1. gas-phase dissociation dmp⁺ (rearranged) → (CH3)2NCH2CHCH2⁺ + H, parent molecule: 3-dimethylaminopropyl radical: ωB97M-V//ωB97X-D3(BJ) (remark: not checked against measurements) dissociation energy at 0 K 4.13 eV